Computed values

Task: estimate the rev-vdW-DF2 result for the adjacent Zr_Mo–O_S complex in free-standing monolayer 2H-MoS2 (remark: not checked against measurements).
Answer: formation energy when neutral (from hcp Zr, O2 gas, bcc Mo and α-S) -2.15 eV

Q: What does rev-vdW-DF2 give for an adatom of Br on free-standing monolayer 2H-MoTe2 (remark: not checked against measurements)?
A: The formation energy when neutral (from solid Br) is 0.31 eV.